DFT results

With r2SCAN+rVV10, we obtain for Na2Ba4C12H7 (space group P-6m2) a crystallographic density Dx of 3.59 g/cm^3, an E_coh of 5.07 eV per atom and a density of states at the Fermi level of 0.181 per eV per atom.